DFT results

We ran PET-OMat-S (machine-learned potential) on CrGa4 (space group #12) (remark: doubtful: it relaxed to a cell whose proportions differ from the given one's by over 8%) and found that its formation energy is 0.07 eV/atom.
We ran DFT (LDA) on TaNbV3Mn (space group R3m) (remark: doubtful: it includes the strain energy of another functional's geometry) and found that its formation energy is -0.16 eV/atom.
We ran BLYP+D3(BJ) on SiO2 (space group #5) and found that its formation energy is -2.65 eV/atom. Measurements on SiO2 (phase not stated) find a formation enthalpy of -911 kJ/mol.
We ran PET-OMat-S (machine-learned potential) on Au4NiIn2Sn (space group #25) and found that its formation energy is -0.04 eV/atom.
When NaAgCoO2 (space group #12) is calculated with PBE+U, the formation energy is -1.12 eV/atom.
When CoNi3Si8 (space group #65) is calculated with PET-OMat-S (machine-learned potential), the formation energy is -0.40 eV/atom.
We ran PBE+D3(BJ) on LiBaBi (space group #189) and found that its formation energy is -0.83 eV/atom.
When LiBiZr2S6 (space group #25) is calculated with DFT-PBEsol, the formation energy is -1.09 eV/atom.
We ran DFT-PBE on Ga3PSb2 (space group #156) and found that its formation energy is -0.20 eV/atom.
When Ba3In2O6 (space group I4/mmm) is calculated with rSCAN (remark: doubtful: it includes the strain energy of another functional's geometry), the formation energy is -2.40 eV/atom.
When AlB7P8 (space group #187) is calculated with PET-OMAD-S (machine-learned potential) (remark: doubtful: it includes the strain energy of another functional's geometry), the formation energy is 0.31 eV/atom.
When trirutile ZnTa2O6 is calculated with DFT-PBEsol, the formation energy is -2.56 eV/atom.
When AlBNSb (space group P-6m2) is calculated with rVV10, the formation energy is 0.31 eV/atom.
We ran WC on ordered Cd0.5Zn0.5S (space group #115) and found that its formation energy is -0.71 eV/atom.
We ran DFT-PBE on AlCoPtNi (space group Pmmm) and found that its formation energy is -0.47 eV/atom.
We ran DFT (r2SCAN) on ordered ScGa0.5Al0.5O3 (space group #146) (remark: doubtful: it includes the strain energy of another functional's geometry) and found that its formation energy is -3.21 eV/atom.